{"formula": "an isolated pair of neutral Cu and Ge atoms", "case": "lowest electronic state found, positive if the Ge end is positive", "xc": "scalar-relativistic r2SCAN", "dipole moment at a separation of 0.25 Å [D]": -1.10, "dipole moment at a separation of 0.3 Å [D]": 0.27, "dipole moment at a separation of 0.35 Å [D]": 0.01, "dipole moment at a separation of 0.4 Å [D]": 0.08, "dipole moment at a separation of 0.45 Å [D]": 0.89, "dipole moment at a separation of 0.5 Å [D]": 2.33}
{"formula": "β-Si3N4(0001) with 6.0 NH2 and 6.0 NH per nm²", "case": "C atom (in C13H17HfO; bonded to 3 H and O) of the adsorbed product of the step N-H* + Hf(MeCp)2Me(OMe) → N-Hf(MeCp)2(OMe)* + CH4, coverage 0.67 per nm²", "xc": "PBEsol ΔSCF on r2SCAN+rVV10 geometries", "remark": "not checked against measurements; the product may have lower forms", "core-level C 1s binding-energy shift (relative to C bonded to 3 H and O in gaseous Hf(MeCp)2Me(OMe)) [eV]": -0.94}
{"formula": "dried non-crystalline SiO2 with strained, surface-exposed Si and free OH at an areal density of 1.4 nm⁻²", "case": "O atom (bonded to C and Si, and to Si of the surface) of intact adsorbed SiMe3(OMe), adsorbed at a surface density of 0.69 × 10¹⁴ per cm²", "xc": "r2SCAN ΔSCF on r2SCAN+rVV10 geometries", "remark": "its lab check passed, but had no case like this; one small patch, and a learned potential made the glass; the surface is metastable, as it has a lower form", "O 1s XPS binding energy referred to the vacuum level of the surface before adsorption and calibrated to a single measured peak [eV]": 540.06, "O 1s CLS relative to the substrate component [eV]": 1.89, "initial-state component of the O 1s binding energy shift with respect to the substrate line [eV]": 2.11, "final-state contribution to the O 1s core-level shift relative to the substrate peak [eV]": -0.22}
{"formula": "the reaction Ni(tmeda)Cl2* → Ni(CH3N(CH2)CH2CH2N(CH3)CH3)Cl2* + H* on Ni/Si-terminated NiSi(111)", "case": "tmeda: tetramethylethylenediamine", "xc": "rev-vdW-DF2", "remark": "this method puts whole depositions too far uphill", "reaction energy with each species adsorbed separately [eV]": -1.69}
{"formula": "amorphous InGaZnO4 capped with amorphous Al2O3", "case": "O atom (bonded to 1 Ga at 1.78 Å and 2 Zn at 1.95 to 1.96 Å; 4.0 Å from the defect's centre; 1.3 Å into the amorphous InGaZnO4 from the interface) at an O vacancy with added N (charge +2; spin moment 1 μB; 2.6 Å into the amorphous InGaZnO4 from the interface) in a stack", "xc": "PBEsol ΔSCF on HSE06 geometries", "remark": "atoms' shifts narrowly missed their lab check; one small model of the interface; the mean of any spin-split line; includes a wider rearrangement of the stack; atoms move off their sites", "O 1s binding energy shift with respect to the same atom without the defect [eV]": 1.06}
{"formula": "a free-standing (100) film of 6 cation layers cut from monoclinic (P21/c) ZrO2", "case": "with 1 HCl taken up on each face per 28 Å² cell", "xc": "one-shot HSE06 on r2SCAN+rVV10 orbitals and geometries", "remark": "this method missed its lab check; sensitive to the arrangement of H; the k-mesh can miss a band edge", "depth of the bulk valence band maximum below the average of the two surface vacuum levels [eV]": 9.42}
{"formula": "clean Cu2O(111)", "case": "ligand transfer O* + NbF5 → O-NbF4* + F*, which hands F to a top Cu atom (originally bonded to 1 O), lateral cell area of 1.24 nm²", "xc": "RPBE//r2SCAN+rVV10", "remark": "not checked against measurements; a higher saddle may lie on the way; a ligand has nearly transferred in the adsorbed state; a lower path may exist; a spin crossing wasn't calculated; a surface atom is also pulled from its site; an electron probably moves on adsorption; its electronic state is in doubt; much of the barrier may be the way back from a partly reacted state; other bonds change too; the surface has already gained unpaired spins", "reaction barrier with respect to the adsorbed reactant [eV]": 0.67}
{"formula": "wurtzite BeO", "sg": "P63mc", "case": "vacancy of O, in its lowest form at each charge", "xc": "hybrid DFT (HSE06)", "remark": "not checked against measurements", "relaxation volume of the defect with charge +2, electron chemical potential at the VBM [Å³]": 5.6, "trace of the relaxation volume tensor for q = +2, EF at the CBM [Å³]": 21.6, "change in formation energy per unit tensile biaxial strain in the (001) plane for charge state +2 with the Fermi level at the valence band maximum [meV/%]": -49, "strain coefficient of the formation energy for uniaxial stress along [100], tension positive, charge state q = +2, EF = VBM [meV/%]": -18}
{"formula": "gaseous BrF4", "case": "name: bromine tetrafluoride", "xc": "ωB97M-V without VV10//ωB97X-D3(BJ)", "remark": "not checked against measurements", "mean static electronic polarisability [Å³]": 5.74}
{"formula": "NiCp2 adsorbed on Ni-terminated δ-Ni2Si(100) (axes b < a < c) precovered with 6.4 CH3 per nm²", "case": "1.57 nm² cell", "xc": "rev-vdW-DF2", "remark": "this method missed its lab check on clean surfaces", "ΔE_ads (negative for stable adsorption) [eV]": -0.94, "adsorption energy relative to that on the clean surface (positive = destabilized) [eV]": 0.80}
{"formula": "BCl3 adsorption on OH- and H-covered Si(100)-2×1, one OH and one H per dimer, all OH on the same side of the row", "case": "coverage 0.85 per nm², reacted: split into BOHCl2 (with OH from the surface, unbound) and Cl (on Si), 1 B-Cl bond opened", "xc": "HSE06-D3//r2SCAN+rVV10", "remark": "not checked against measurements; other products may be lower", "reactive adsorption energy from the gas (negative if exothermic) [eV]": -1.41}
{"formula": "monoclinic P21/c Hf0.5Zr0.5O2 doped with 37.5% Ti on the cation sites", "case": "zero pressure, one Ti12Hf10Zr10O64 SQS", "xc": "DFT (r2SCAN)", "remark": "not checked against measurements", "mean optical dielectric constant": 5.36}
{"formula": "the reaction Ru(C6H6)(tmm)(g) + 2 (CH3)3CNH2(g) → Ru(s) + 8 C2H4(g) + 2 HCN(g)", "case": "tmm: trimethylenemethane", "xc": "r2SCAN+rVV10//rev-vdW-DF2", "remark": "this method missed its lab check, putting depositions too far uphill", "electronic energy change of the reaction, ΔE [eV]": 8.62, "free energy change of the reaction at 200 °C, 1 bar of each gas [eV]": 2.28, "free energy change of the reaction at 300 °C, 1 bar of each gas [eV]": 1.11, "free energy change of the reaction at 400 °C, 1 bar of each gas [eV]": -0.04}
{"formula": "wurtzite zinc monoxide", "case": "As substituting for O, defect charge -1, concentration 1e20 cm⁻³, carrier-phonon scattering not included", "xc": "PBEsol (partly with r2SCAN force constants) + T-matrix and Boltzmann transport", "remark": "the same calculation in r2SCAN missed its lab check on dopants that give free carriers; the defect's scattering is probably a little low; the longest shear waves are probably too slow", "average inverse phonon lifetime due to defects at 0.5 THz [ns⁻¹]": 0.094, "average inverse phonon lifetime due to defects at 1 THz [ns⁻¹]": 2.2}
{"formula": "4H-carborundum", "sg": "P6_3mc", "case": "carbon divacancy, C_h–C_k site pair, M(q = +3) = 1 μ_B, M(q = +2) = 0 μ_B", "xc": "DD-r2SCAN", "remark": "the pair isn't bound at some charges", "(3+/2+) triple donor level above the valence band [eV]": 0.64, "(3+/2+) triple donor level below the conduction band [eV]": 2.87}
{"formula": "gas-phase reaction SiHCl3 → SiCl3 + H", "xc": "a collision-limit estimate on r2SCAN-D4//PBE0-D3(BJ)", "remark": "not checked against measurements", "log10(k∞,max/s⁻¹) at 200 °C": -23.2, "log10(k∞,max/s⁻¹) at 300 °C": -16.2, "log10(k∞,max/s⁻¹) at 400 °C": -11.3}
{"formula": "zinc-blende GaAs", "sg": "F-43m", "case": "vacancy on As's site, charge +3, no free-carrier scattering", "xc": "HSE06 (partly with r2SCAN force constants) + T-matrix and Boltzmann transport", "remark": "the same calculation in r2SCAN missed its lab check on dopants that give free carriers; the defect's scattering is probably a little low; a lower structure may have been missed; this charge state may not be the stable one", "threshold defect concentration (10% decrease in lattice thermal conductivity κ_lat, 300 K) [per cm³]": 3.4e+18, "threshold defect concentration (50% decrease in lattice thermal conductivity κ_lat, 300 K) [per cm³]": 4.6e+19}
{"formula": "Al(CH3)3F* + TiF3* -> Al(CH3)2F* + Ti(CH3)F3* on Al-terminated Al3Ti (110)", "xc": "r2SCAN+rVV10//rev-vdW-DF2", "remark": "the same calculation in rev-vdW-DF2 missed its lab check; may include the slab's own magnetism", "activation energy relative to the separately adsorbed reactants [eV]": 0.26}
{"formula": "Ta", "sg": "Im-3m", "case": "free-standing 3.98 nm thick (110) film, 17 atomic layers, 300 K, current along [001]", "xc": "PBEsol on rescaled r2SCAN geometries", "remark": "not checked against measurements", "ballistic conductance per unit width [G₀/nm]": 88.2, "ballistic conductance per unit cross-sectional area [×10¹⁵ S/m²]": 1.73, "ballistic conductance per area normalized to the bulk value": 0.936, "relative conductivity σ/σ_bulk (constant-τ approximation, same τ for both)": 0.864}
{"formula": "an isolated pair of neutral P and Y atoms", "case": "lowest electronic state found, head-on collision, by centre-of-mass energy", "xc": "scalar-relativistic Hartree-Fock", "remark": "not checked against measurements", "distance of closest approach at 1 eV [Å]": 1.979, "distance of closest approach at 3 eV [Å]": 1.846, "distance of closest approach at 10 eV [Å]": 1.608, "distance of closest approach at 30 eV [Å]": 1.343, "distance of closest approach at 100 eV [Å]": 1.048, "distance of closest approach at 300 eV [Å]": 0.774}
{"formula": "dissociation of adsorbed SiH3N(CH3)2 into adsorbed SiH2N(CH3)2 and H on O-covered, Si-terminated tetragonal MoSi2(112) (12.1 O nm⁻²)", "case": "simulation cell of 1.24 nm² in the surface plane", "xc": "rev-vdW-DF2", "remark": "this method missed its lab check on clean surfaces' barriers; the layer has a lower arrangement that the search missed; the surface itself rearranges; may include a further rebuilding of the surface; it binds differently on the clean surface", "change in transition-state energy from the clean surface, with both energies relative to the gas [eV]": 0.81}
{"formula": "amorphous SiO2 capped with amorphous Hf0.5Zr0.5O2", "case": "Si atom (bonded to 4 O at 1.62 to 1.64 Å; 5.2 Å into the amorphous SiO2 from the interface) in a stack", "xc": "r2SCAN ΔSCF on HSE06 geometries", "remark": "atoms' shifts narrowly missed their lab check; one small model of the interface; the frozen core made Si's shifts 12% too large in test molecules", "Si 2p chemical shift from the average binding energy in the bulk-like region of the amorphous SiO2 [eV]": 0.17}
{"formula": "Ge–Ge bond oxidation in GeH2(OH)-GeH3 (a germanium cluster model) by H2O2 in aqueous solution", "case": "with 3 extra water molecules treated explicitly, 1 mol L⁻¹ etchant, oxidation via a multistep mechanism", "xc": "ωB97M-V/SMD//B3LYP-D4", "remark": "this method missed its lab check; ωB97M-V's barriers for Ge and SiGe are far above those from measured etch rates", "gas-phase electronic energy term in the Gibbs free energy barrier ΔG‡ at 25 °C [kJ mol⁻¹]": 68.6, "implicit-solvent correction to the activation free energy at 25 °C [kJ mol⁻¹]": 29.7, "ΔZPE‡ at 25 °C [kJ mol⁻¹]": 0.5, "thermal enthalpy term ΔH‡_therm of the Gibbs energy of activation at 25 °C [kJ mol⁻¹]": 1.2, "−TΔS‡ at 25 °C [kJ mol⁻¹]": 48.4}
{"formula": "gaseous RuI(CO)4", "case": "name: tetracarbonyliodoruthenium", "xc": "ωB97X-D3(BJ)", "net Hirshfeld charge on the Ru atom [e]": 0.23, "net Hirshfeld charge on the I atom [e]": -0.24, "lowest CO ligand charge (Hirshfeld) [e]": -0.03, "maximum Hirshfeld partial charge among the CO ligands [e]": 0.02, "unpaired spin population on ruthenium from Hirshfeld analysis": 0.59, "unpaired spin population on iodine from Hirshfeld analysis": 0.11}
{"formula": "gaseous LaO(OH)", "case": "name: hydroxooxolanthanum", "xc": "binary-encounter-Bethe (BEB) theory on Hartree-Fock orbitals with an ωB97M-V threshold", "remark": "not checked against measurements; Hartree-Fock's electronic state may differ from DFT's", "total cross section for ionization by electron impact at 70 eV [Å²]": 9.42, "total cross section for ionization by electron impact at 100 eV [Å²]": 9.34, "total cross section for ionization by electron impact at 200 eV [Å²]": 7.64, "total cross section for ionization by electron impact at 500 eV [Å²]": 4.60, "total cross section for ionization by electron impact at 1000 eV [Å²]": 2.81}
{"formula": "AlN(0001) slab in which three of every four top aluminum atoms carry NH2 and the fourth carries NH3", "case": "methoxo(methyl)bis(methylcyclopentadienyl)hafnium adsorbed, 1.00 nm² periodic slab, gas held at 10 Pa", "xc": "transition-state theory on r2SCAN+rVV10", "remark": "not checked against measurements; the polar slab has an unscreened field", "log₁₀ of the equilibrium fractional surface coverage of the undissociated molecule at 250 °C, reactions excluded": -7.1}
{"formula": "amorphous Ga2O3", "case": "O atom (bonded to 3 Ga; 2.53 Å from the defect) at an O vacancy holding one H (charge -1; as H on metal; the missing O was bonded to 3 Ga; nearest metals Ga at 1.1 Å, Ga at 1.6 Å, Ga at 2.5 Å, Ga at 3.1 Å and Ga at 3.4 Å)", "xc": "DFT (r2SCAN)", "remark": "not checked against measurements; a learned potential made the glass; metals trap two of the electrons, and in HSE06 such forms are almost never as stable as charge +1; without the cell's charged background, about 0.2 eV higher per unit of positive charge; with the core hole its sign may differ", "initial-state oxygen 1s core-electron binding energy minus its mean value in the film without defects [eV]": -0.63, "change in the atom's initial-state O 1s binding energy on introducing the defect [eV]": -0.76}
{"formula": "gaseous MoH2Cl3", "case": "name: trichlorodihydridomolybdenum", "xc": "ωB97M-V//ωB97X-D3(BJ)", "remark": "not checked against measurements", "vertical ionisation energy (VIE) [eV]": 9.14, "ionization energy (adiabatic, cation rearranged) [eV]": 8.44, "adiabatic electron affinity (EA_a) [eV]": 2.70, "anion vertical electron detachment energy (VEDE) [eV]": 3.43}
{"formula": "As on Se's site in free-standing monolayer 1T-ZrSe2", "xc": "rev-vdW-DF2", "remark": "depends on the cell's size; not checked against measurements", "E_form of the neutral defect relative to elemental solid As and solid Se [eV]": 1.96}
{"formula": "amorphous In-Ga-Zn oxide (In:Ga:Zn = 2:1:1)", "case": "O atom (bonded to 2 In and 2 Ga; 2.52 Å from the defect) at interstitial H (charge -1; as H on metal; nearest metals In at 1.9 Å, In at 2.0 Å, Ga at 3.2 Å, Ga at 3.3 Å and In at 3.3 Å)", "xc": "DFT (r2SCAN)", "remark": "not checked against measurements; a learned potential made the glass; usually not the lowest form at this charge; without the cell's charged background, about 0.2 eV higher per unit of positive charge; with the core hole its sign may differ", "initial-state oxygen 1s core-electron binding energy minus its mean value in the film without defects [eV]": 0.04, "change in the atom's initial-state O 1s binding energy on introducing the defect [eV]": -0.24}
{"formula": "gas-phase dissociative attachment (e + Fe(CO)3(NH3) → NH3 + Fe(CO)3⁻)", "xc": "PBE0-D3(BJ)//ωB97X-D3(BJ)", "remark": "not checked against measurements; a ground state's spin is unsure", "thermochemical reaction threshold ΔE(0 K) [eV]": -0.34}
{"formula": "gas-phase reaction Al(CH3CH(CH2)CH3)I2 → Al(CH3CHCH2)I2 + CH3", "xc": "optB88-vdW//PBE0-D3(BJ)", "remark": "not checked against measurements", "298 K enthalpy of reaction [kJ mol⁻¹]": 304.9}